First-principles data

ZrTiNb<sub>4</sub> [P2/m] was studied in r2SCAN meta-GGA, where its plasma energy ħω_p equals 5.30 eV, its RMS Fermi velocity equals 3.92 ×10⁵ m/s, its ρλ equals 7.38 ×10⁻¹⁶ Ω m², its minimum plasma energy ħω_p equals 4.45 eV, its maximum Drude plasma frequency equals 5.86 eV and its resistivity scaling figure of merit ρλ for the best axis equals 6.27 ×10⁻¹⁶ Ω m².

Within r2SCAN meta-GGA, Fe<sub>4</sub>CoSiB<sub>2</sub> [I4/mcm] is found to have a shear modulus of elasticity of 110 GPa, an E of 280 GPa, a Poisson's ratio (μ) of 0.28, a D<sub>calc</sub> of 7.11 g/cc, an incompressibility K of 207 GPa and an A^U of 0.44.

Within r2SCAN meta-GGA, Na2Sc2TeS6 [C2/m] is found to have a ΔE(VB1–VB2) of 0.56 eV.

Within r²SCAN+rVV10, ZrBr<sub>4</sub> [P2/c] is found to have a density of states effective mass for electrons of 7.9 m0, a conduction band effective density of states N<sub>c</sub> at 300 K of 5.6e+20 per cm³, an energy separation to the next conduction band of 0.00 eV, a hole effective mass of 2.0 m0, a valence band DOS mass of 3.5 m0 and a 300 K effective density of valence-band states N<sub>V</sub> of 1.7e+20 per cm³.